Calculated properties

B2 MgAg, Cd_Mg, substitution level 1/16 | DFT-PBE | ΔE_sub 0.33 eV
WC-type molybdenum mononitride(11-20) [#187], t_film = 4.3 Å | DFT (LDA) | E_vac − EF 4.23 eV; vs expt.: MoN (phase not stated): work function = 5.33 eV (capacitor top electrode material)
Sb4As3Br3 [#2], V_Sb^{0} (site 2 of 2), supercell size: 40 atoms | DFT-r2SCAN | average DOS within approximately ±0.4 eV of the Fermi level 0.163 states/eV per atom
ScGe2SbTe5 [#156], V_Te^{0} (next to 3 Sb), 36-atom supercell, referenced to the pure elements | r²SCAN+rVV10 (remark: doubtful: it includes the strain energy of another functional's geometry) | formation energy 2.11 eV